{"formula": "YCu5Te", "sg": "P4/mmm", "xc": "r2SCAN+SOC", "V/N [A^3/atom]": 17.5}
{"formula": "RbMgTlF4", "sg": "I4mm", "xc": "B3PW91", "calculated E_gap [eV]": 5.78}
{"formula": "LaCu2In3", "sg": "P6/mmm", "xc": "DFT-LDA", "density of electronic states g(E) within roughly 0.2 eV on either side of the Fermi level [states/eV per atom]": 0.350}
{"formula": "Co2AlGe", "sg": "P4/mmm", "xc": "SevenNet-0 (machine-learned potential)", "arithmetic mean of the Voigt and Reuss shear moduli [GPa]": 50.42, "polycrystalline Young's modulus (Hill) [GPa]": 139.0, "elastic stiffness c11 [GPa]": 255.0, "elastic stiffness c12 [GPa]": 114.6, "elastic stiffness c13 [GPa]": 185.2, "elastic stiffness c33 [GPa]": 273.9}
{"formula": "SrCaSn2O6", "sg": "Pmc21", "xc": "DFT (PBEsol)", "ΔEf [eV per atom]": -2.33}
{"formula": "Ag2ScF5", "sg": "Immm", "case": "at 1.5 GPa", "xc": "DFT (PBEsol)", "lowest zone-center optical phonon frequency (negative if imaginary) [cm⁻¹]": 59.24, "mean high-frequency relative permittivity": 3.200, "n∞ (orientational average)": 1.789}
{"formula": "Cu2Al2S3Te", "sg": "C2", "case": "+0.75% biaxial strain in the (100) plane", "xc": "DFT-LDA", "strain-induced change in total energy [meV atom⁻¹]": 0.624, "mean in-plane stress σ∥ (positive = tensile) [GPa]": 0.664}
{"formula": "VGa", "sg": "Cmcm", "case": "+0.75% biaxial strain in the (001) plane", "xc": "HSE06 hybrid DFT", "V/N [A^3/atom]": 14.0}
{"formula": "AgBa2ReO6", "sg": "Fm-3m", "xc": "RPA@r2SCAN", "ΔEf [eV per atom]": -2.12}
{"formula": "Y2ScInN4", "sg": "Pmmm", "xc": "DFT (PBEsol)", "V/N [A^3/atom]": 13.2}
{"formula": "Be2HgZnS4", "sg": "R3m", "xc": "r2SCAN meta-GGA", "V/N [A^3/atom]": 18.3}
{"formula": "Ti6HfNb2In3", "sg": "Cmmm", "case": "+2.4% biaxial strain in the (001) plane", "xc": "DFT (PBEsol)", "density of electronic states g(E) within roughly 0.4 eV on either side of the Fermi level [states/eV per atom]": 1.238, "strain-induced change in total energy [meV atom⁻¹]": 9.563, "mean in-plane stress σ∥ (positive = tensile) [GPa]": 3.507}
{"formula": "KNaGe2H6", "sg": "Pm", "xc": "r2SCAN+D3(BJ)", "mean high-frequency relative permittivity": 3.666, "n∞ (orientational average)": 1.915}
{"formula": "ZrNb3C2N2", "sg": "P3m1", "xc": "BEEF-vdW", "density of electronic states g(E) within roughly 0.2 eV on either side of the Fermi level [states/eV per atom]": 0.647}
{"formula": "CdInGaSe2Te2", "sg": "C2", "case": "at 1 GPa", "xc": "HSEsol", "calculated smallest direct gap [eV]": 1.787}
{"formula": "ZrTi2Se6", "sg": "R-3", "case": "+4.5% biaxial strain in the (0001) plane", "xc": "rVV10", "density of electronic states g(E) within roughly 0.2 eV on either side of the Fermi level [states/eV per atom]": 0.457, "strain-induced change in total energy [meV atom⁻¹]": 32.10, "mean in-plane stress σ∥ (positive = tensile) [GPa]": 4.663}